Mo2Se2TeS, 2D sheet, both in-plane lattice constants changed by +0.75%; CHGNet 0.3.0 (machine-learned potential); strain energy 0.663 meV/atom; average in-plane stress σ2D (+ tensile, − compressive) 0.387 N/m
HgGeO3 (space group R32, #155), biaxially strained by -1% in the (0001) plane; WC; strain energy 2.854 meV/atom; mean in-plane stress (negative in compression) -3.917 GPa
ordered KCl0.5Br0.5 (space group R-3m, #166), biaxially strained by +1% in the (0001) plane; MACE-MPA-0 (machine-learned potential); strain energy 0.606 meV/atom; mean in-plane stress (negative in compression) 0.274 GPa
NbAs (space group I41md, #109), +2% (110) biaxial strain, out-of-plane dimension fixed; PW91; strain energy 16.14 meV/atom; mean in-plane stress (negative in compression) 7.198 GPa
Co3NiSi8 (space group C2/m, #12), biaxially strained by +1.5% in the (100) plane; GFN1-xTB (tight binding); strain energy 4.396 meV/atom; mean in-plane stress (negative in compression) 3.164 GPa
ordered AlP0.5Sb0.5 (space group R3m, #160), applied [1-100]–[11-20] shear of +1.2%; GGA-PBE; strain energy 0.435 meV/atom; shearing stress 0.461 GPa
PdCrO2 (space group C2/m), +3% biaxial strain in the (001) plane; PET-OMat-S (machine-learned potential) (remark: doubtful); strain energy 16.43 meV/atom; mean in-plane stress (negative in compression) 7.109 GPa
CdZnW2O8 (space group P2, #3), +3% (100) biaxial strain, out-of-plane dimension fixed; PET-OMat-S (machine-learned potential); strain energy 18.01 meV/atom; mean in-plane stress (negative in compression) 6.948 GPa
FeNiO2 (space group C2/m), +1% uniaxial strain along [010]; SevenNet-l3i5 (machine-learned potential) (remark: doubtful: it relaxed to a cell whose proportions differ from the given one's by over 8%); strain energy 0.507 meV/atom; stress along the uniaxial loading direction (positive for tension) 1.513 GPa
t-ZrO2, +1% uniaxial deformation along [110]; GGA-PBEsol; strain energy 1.353 meV/atom; stress along the uniaxial loading direction (positive for tension) 4.205 GPa
SnMgO2 (space group P21/m, #11), -1.5% (001) biaxial strain, out-of-plane dimension fixed; PBE+D3(BJ); strain energy 1.832 meV/atom; mean in-plane stress (negative in compression) -1.329 GPa
Pb2Cd2SnTe5 (space group R3m, #160), biaxially strained by -1.5% in the (0001) plane; GGA-PBEsol; strain energy 3.075 meV/atom; mean in-plane stress (negative in compression) -1.062 GPa